DFT results

* Y5RuAg4 (P4/mmm): DFT-r2SCAN average partial charge on yttrium by Bader partitioning 1.57 e, average partial charge on ruthenium by Bader partitioning -1.87 e, average partial charge on silver by Bader partitioning -1.50 e
* AlGaSc6 (No. 123): DFT-r2SCAN spectral position of the reflectivity minimum 390 nm, reflectivity at the dip wavelength 38 %
* Pd4SrP6 (No. 15): DFT-r2SCAN number of 4d electrons per palladium atom in filled states 9.1, band center ε_4d − E_VBM of occupied Pd states -3.90 eV, number of 3p electrons per phosphorus atom in filled states 3.6, band center ε_3p − E_VBM of occupied P states -3.79 eV
* C14H18Br2I2N2 (No. 2): r²SCAN+rVV10 effective mass of electrons at an angle of 12° to [1−11] 19 m₀
* EuLiO2 (No. 62): DFT-r2SCAN number of 5d electrons per europium atom in filled states 1.2, band center ε_5d − E_VBM of occupied Eu states -3.00 eV, number of 4f electrons per europium atom in filled states 6.2, band center ε_4f − E_VBM of occupied Eu states -1.18 eV, number of 2p electrons per oxygen atom in filled states 5.0, band center ε_2p − E_VBM of occupied O states -2.46 eV
* IrSr3NaO6 (No. 167): DFT-HSE06 computed direct gap Eg^dir 1.41 eV
* Al3CuSc2 (No. 194): DFT-r2SCAN Cu NQCC (absolute value) 8.00 MHz, highest Cu NQR frequency 4.00 MHz, zz component of the Al electric-field-gradient tensor in its principal axis system 0.94 ×10²¹ V/m², Al quadrupolar asymmetry parameter ηQ 0.39, Al NQCC (absolute value) 3.33 MHz, highest Al NQR frequency 0.971 MHz
* Ti3Ni2Zn3 (P-62m): DFT-r2SCAN B0 137 GPa
* C7H7NO5 (No. 14): DFT-r2SCAN r²SCAN energy gap without spin-orbit interaction 3.65 eV
* Rh4Co3 (No. 139): DFT-r2SCAN plasma frequency ωp 6.44 eV, root-mean-square Fermi velocity 4.61 ×10⁵ m/s, figure of merit ρ0λ 6.31 ×10⁻¹⁶ Ω m², minimum plasma frequency 5.14 eV, maximum plasma frequency 7.00 eV, ρλ along the most favorable axis 5.19 ×10⁻¹⁶ Ω m²
* Zn13Li (No. 226): DFT-r2SCAN imaginary part of the dielectric constant due to interband transitions at 0.5 eV 15, imaginary part of the dielectric constant due to interband transitions at 0.75 eV 55, imaginary part of the dielectric constant due to interband transitions at 1 eV 58, imaginary part of the dielectric constant due to interband transitions at 1.25 eV 71, imaginary part of the dielectric constant due to interband transitions at 1.5 eV 79, imaginary part of the dielectric constant due to interband transitions at 2 eV 38
* CuCeGe2 (No. 63): DFT-r2SCAN average partial charge on cerium by Bader partitioning 1.50 e, average partial charge on copper by Bader partitioning -0.29 e, average partial charge on germanium by Bader partitioning -0.60 e
* BaNiS2O8 (No. 12): r²SCAN+U average partial charge on barium by Bader partitioning 1.73 e, average partial charge on nickel by Bader partitioning 1.48 e, average partial charge on sulfur by Bader partitioning 4.09 e, average partial charge on oxygen by Bader partitioning -1.42 e
* Co2Ni8Rh (C2/m): DFT-r2SCAN spontaneous magnetization 1.03 T, spin polarization at EF -71 %
* semi-Heusler CuMnSb: DFT-r2SCAN number of 3d electrons per manganese atom in filled states 5.5, band center ε_3d − EF of occupied Mn states -3.81 eV, number of 3d electrons per copper atom in filled states 9.7, band center ε_3d − EF of occupied Cu states -4.08 eV, number of 5s electrons per antimony atom in filled states 1.7, band center ε_5s − EF of occupied Sb states -10.24 eV
* ReCdO4I (No. 12): DFT-r2SCAN r²SCAN energy gap without spin-orbit interaction 2.30 eV